r2SCAN meta-GGA run on RhSi (P213), B20 structure, in shear on (001) along [010], other stresses relaxed finished: interatomic distance of the Rh-Rh neighbours stretched most by the load at 0% strain in shear = 2.891 angstrom, interatomic distance of the Rh-Rh neighbours stretched most by the load at 1.4% strain in shear = 2.909 angstrom, interatomic distance of the Rh-Rh neighbours stretched most by the load at 3.5% strain in shear = 2.940 angstrom, interatomic distance of the Rh-Rh neighbours stretched most by the load at 7% strain in shear = 2.999 angstrom, interatomic distance of the Rh-Rh neighbours stretched most by the load at 10.5% strain in shear = 3.070 angstrom, interatomic distance of the Rh-Rh neighbours stretched most by the load at 12.2% strain in shear = 3.114 angstrom
r2SCAN+rVV10 run on CoSi2(001)/Pca2_1-Hf0.5Zr0.5O2(001)/CoSi2(001) junction in short circuit with Si termination of both electrodes, 8 cation planes thick, ordered alloy, fluorite-type CoSi2 strained to fit the film, abrupt single-domain model, polarization counted from cubic fluorite, with 1/2 O removed and 1/2 N added for each outermost cation at its top interface, polarized toward the top interface (remark: the same calculation in HSE06 missed its lab check; the electrode is strained by up to 5.1%) finished: electron barrier Φe at the interface with negative bound polarization charge = 1.59 eV, φBn at the interface where P points from the film into the electrode = 2.03 eV, hole Schottky barrier height with polarization pointing away from the interface = 2.99 eV, EF − EV at the interface that the polarisation points towards = 2.56 eV
r2SCAN+rVV10 run on Nb_W+Cl_S complex, two substituents on neighbouring sites, in isolated free-standing monolayer 2H-WS2 (remark: not checked against measurements) finished: formation energy when neutral (from bcc Nb, Cl2 gas, bcc W and α-S) = -1.18 eV
r2SCAN meta-GGA run on amorphous oxide with a metal composition of In:Ga:Zn = 2:1:3, H atom (of a hydroxyl; nearest O at 0.975 and 2.30 Å; its O has Ga at 1.98 Å (which has 4 O), Zn at 2.25 Å (5 O), In at 2.29 Å (6 O)) at interstitial H (charge +1; as a hydroxyl; nearest metals Ga at 2.4 Å, Zn at 2.6 Å, Zn at 2.7 Å, In at 2.7 Å and Ga at 3.0 Å) (remark: such values missed their lab check, which had only other elements; a learned potential made the glass) finished: ²H QCC (C_Q) = 0.272 MHz, electric field gradient asymmetry parameter = 0.06
PBEsol ΔSCF on r2SCAN geometries run on α-Al2O3 (R-3c), Hf on Al's site next to Zr on Al's site, charge 0, atom: Hf with 6 O at 2.06 to 2.15 Å and 1 Zr at 2.60 Å, part of the defect (remark: such values missed their lab check, which had only other elements; the frozen core may make Hf's shifts 10 to 20% too large; less sure, as charge may have moved towards the hole) finished: Hf 4f core-level binding energy shift relative to substitutional Hf on the Al site in charge state +1 = -2.59 eV
r2SCAN meta-GGA run on amorphous Ga-Zn-O with Ga:Zn = 1:1, O atom (bonded to 2 Ga and 1 Zn; 2.50 Å from the defect) at interstitial H (charge -1; as H on metal; nearest metals Zn at 1.7 Å, Zn at 1.7 Å, Zn at 2.8 Å, Zn at 3.1 Å and Ga at 3.2 Å) (remark: not checked against measurements; a learned potential made the glass; usually not the lowest form at this charge; without the cell's charged background, about 0.2 eV higher per unit of positive charge; with the core hole its sign may differ) finished: O 1s binding energy shift without final-state effects, relative to the O average in the defect-free film = -0.07 eV, O 1s BE shift (initial state only, same atom, defective minus pristine) = -0.20 eV
HSE06 hybrid DFT run on ordered Hf0.5Zr0.5O2 (Pc, monoclinic), complex of hafnium-site yttrium and hafnium-site lanthanum (Y(Hf)–La(Hf)), polar orthorhombic phase, Hf and Zr in alternate (001) planes, charge -1, spin 1/2, about C1 symmetry, nucleus: Hf with 7 O at 2.05 to 2.19 Å, 3.12 Å from the atom with the most spin (remark: this charge is never the stable one; the isotropic part lacks core polarization) finished: principal component of A(¹⁷⁷Hf) with the smallest absolute value = -7.38 MHz, intermediate-magnitude principal value of the ¹⁷⁷Hf hyperfine tensor = -7.62 MHz, largest-magnitude principal value of the ¹⁷⁷Hf hyperfine tensor = -8.30 MHz
r2SCAN+rVV10 run on wurtzite-phase AlN(0001) layer between two platinum (111) contacts held at the same potential, 8 cation planes thick, fcc Pt strained to fit the film, abrupt single-domain model, with 1 N removed and 1 O added for each outermost cation at its top interface, polarized away from the top interface, at the interface that the polarization points toward (remark: not checked against measurements; an electrode reconstructed) finished: Al(film)–Pt(electrode) contacts per unit interface area = 24.0 per nm², minimum Al(film)–Pt(electrode) interatomic distance d_min = 2.51 angstrom, interatomic distance averaged over Al(film)···Pt(electrode) contacts = 2.72 angstrom
r2SCAN meta-GGA run on N_O in amorphous In-Zn oxide (In:Zn = 2:1), charge +1, as N bonded to an O, with O bonded to In at 2.21 Å, In at 2.26 Å, and N bonded to Zn at 2.01 Å, In at 2.21 Å, In at 2.31 Å (remark: a learned potential made the glass) finished: O–N bond distance = 1.526 angstrom, wavenumber of the highest harmonic normal mode of the defect in a frozen host = 713 cm^-1, net Bader charge of that oxygen atom = -0.89 e, net Bader charge of that nitrogen atom = -0.84 e
LAK on r2SCAN geometries run on amorphous In-Ga-O with In:Ga = 1:2, O atom (bonded to 1 In and 3 Ga; to 1 In and 2 Ga without the defect; 2.77 Å from the defect) at interstitial H (charge -1; as a hydroxyl; nearest metals Ga at 2.4 Å, Ga at 2.6 Å, In at 2.6 Å, Ga at 2.7 Å and In at 3.0 Å) (remark: such values missed their lab check; a learned potential made the glass; metals trap two of the electrons, and in HSE06 such forms are almost never as stable as charge +1) finished: ¹⁷O quadrupole coupling constant (C_Q) = -4.04 MHz
rev-vdW-DF2 run on a 2-atom Ru cluster on bare Ge(100), with buckled dimers (p(2×2)), lowest form found, including any reaction with the surface (remark: the same calculation in r2SCAN+rVV10 missed its lab check; an atom lies within the surface; the lowest form lies wholly beneath the top layer; it reacts with the surface, and a lower structure may well be missing) finished: binding energy per atom relative to isolated adatoms (positive = bound) = -0.54 eV, energy per atom relative to the bulk metal = 0.86 eV
PBEsol ΔSCF on r2SCAN+rVV10 geometries run on clean monoclinic HfO2(-111) surface, Si atom (bonded to 3 H and N; one of 2 alike) of intact adsorbed trisilylamine, areal coverage of 0.76 per square nanometer (remark: its lab check passed, but had no case like this; at best metastable, as a reacted form is lower) finished: EB(Si 2p3/2) (adsorbate-free surface E_vac = 0, calibrated to one experimental line) = 106.37 eV
rev-vdW-DF2 run on CCHCHCHC* fragmentation step giving CHCHC* + CHC* on an Ir(100) slab (remark: not checked against measurements) finished: reaction energy with each species adsorbed separately = -0.04 eV
PBEsol on r2SCAN geometries run on hexagonal NbN (P-6m2, hexagonal), platinum diffusion by exchange with a vacancy, substitutional on the N site, paired with V_N (remark: not checked against measurements) finished: solute–vacancy binding enthalpy at 0 K (positive when the pair is bound) = 0.85 eV
HSE06 on r2SCAN+rVV10 geometries run on vacancy-compensated In-doped Pca2₁ ZrO2, In on 6.25% of cation sites and vacancies on 1.56% of O sites, uniform cation-plane-crossing switching path through Pbcm (oxygen crosses), (001) film, ε_biax = 0%, one quasirandom Zr30In2O63 cell finished: theoretical band gap (at the transition state) = 4.86 eV
PBE0-D3(BJ)/SMD//B3LYP-D4 with no outer waters run on solution equilibrium [Ge(OH)6]^2- + C2H4O3 <=> [Ge(C2H2O3)(OH)4]^2- + 2 H2O with water as the solvent, ligand, in any protonation state: glycolate (remark: not checked against measurements, and ωB97M-V/SMD's mean absolute error on binding constants is 9.3 log units) finished: log Keq at 25 °C = 15.8
LAK on r2SCAN geometries run on Ga_Zn-doped cubic ZnS (F-43m) at 6.25% Zn-site occupancy (1.6×10^21 cm^-3), periodic dopants in the neutral charge state, lattice vectors of the r2SCAN-relaxed undoped host, spin-orbit effects omitted (remark: not checked against measurements) finished: mean energy of the minority-spin Ga s level in the conduction band (above the valence band edge) = 3.52 eV, bottom of the minority-spin Ga s level in the conduction band (above the valence band edge) = 3.29 eV, top of the minority-spin Ga s level in the conduction band (above the valence band edge) = 3.59 eV, filling of the minority-spin Ga s level in the conduction band = 0.0 %, share on Ga of the minority-spin Ga s level in the conduction band = 41 %
HSE06 hybrid DFT run on tetragonal ZrSiO4 (I41/amd, tetragonal), helium interstitial (He(i)), most stable configuration on the diffusion path (remark: not checked against measurements) finished: algebraically smallest eigenvalue of Pij, the elastic dipole tensor, in the 0 charge state (positive if the crystal expands) = 0.5 eV, intermediate eigenvalue of the elastic dipole tensor in charge state 0 (positive for lattice expansion) = 2.3 eV, largest principal value of the elastic dipole tensor in charge state 0 (positive for lattice expansion) = 6.4 eV
HSE06 on r2SCAN geometries run on MgZnO2 (Pmc21) with Sn on 6.25% of the Zn sites (1.3×10²¹ cm⁻³), ordered alloy, periodic array of neutral dopants, at the undoped r2SCAN lattice, no spin-orbit coupling (remark: not checked against measurements; the conduction band edge is ill-defined) finished: shift of the lowest split CBM level upon doping = -1.948 eV, lowest-sublevel spectral weight of the split conduction band minimum (CBM) = 31 %, shift with doping of the next-to-lowest level of the split conduction band minimum (CBM) = 0.547 eV, unfolded spectral weight of the second-lowest component of the split conduction band minimum = 67 %
r2SCAN+rVV10 run on vitreous LaAlO3, reaction Al-O + H2O → Al-OH + H-O of one molecule with one Al-O bond, at one 1.76 Å bond picked for a low transition state and for a low product, with the attacked Al bonded to 4 O, and the leaving O to 2 Al and 1 La at angles of 95° and 121° to the bond, with the molecule beside it, before it reacts (remark: a learned potential made the glass; other bonds change too) finished: Bader atomic charge Q of the attacked aluminum centre = 2.46 e, q_Bader(leaving O) = -1.60 e, QTAIM charge of the molecule's O atom = -1.38 e, AIM charge on the hydrogen atom being transferred = 0.65 e
HSE06 on r2SCAN geometries run on amorphous oxide with a metal composition of In:Ga:Zn = 10:1:1, Zn atom (bonded to 4 O; to 5 O without the defect; 3.32 Å from the defect) at an O vacancy holding one H (charge +1; as H on metal; the missing O was bonded to 3 In and 1 Zn; nearest metals In at 2.2 Å, In at 2.3 Å, Zn at 2.7 Å, In at 2.7 Å and Zn at 3.6 Å) (remark: such values missed their lab check; a learned potential made the glass; the sign means little, as η is near 1) finished: ⁶⁷Zn quadrupole coupling constant (C_Q) = 21.3 MHz
harmonic transition-state theory on RPBE//rev-vdW-DF2 run on the reaction NiCl2* → NiCl* + Cl* on Al/Ni-terminated NiAl(110) precovered with 12.8 H per nm², 0.94 nm² cell (remark: the layer rearranges into a higher form than its reference, and a lower one may exist; the barrier may be too high, as the path starts above the reactants' lowest state; the saddle has no imaginary mode on a rigid slab) finished: log10(kf/s⁻¹) at 200 °C = 8.8, log10(kf/s⁻¹) at 300 °C = 9.5, log10(kf/s⁻¹) at 400 °C = 10.0
r2SCAN meta-GGA run on cubic InP (F-43m, cubic), H interstitial at the P-core Lomer dislocation, Burgers vector 1/2⟨110⟩, line along ⟨110⟩, glide plane (001), core structure: 5/7 ring, one defect per 16.7 Å of line (remark: the crystal between the cell's cores is strongly sheared) finished: nearest-neighbour distance of H in the bulk, charge state +1 = 1.42 angstrom, Lowdin charge of H, bulk defect in charge state +1 = -0.02 e
r2SCAN+rVV10 run on a single Sn adatom on a free monolayer of MoS2, with one top S in 16 missing, unreacted with the surface (remark: this method missed its lab check) finished: E_bind vs. free atom (> 0 if bound) = 3.46 eV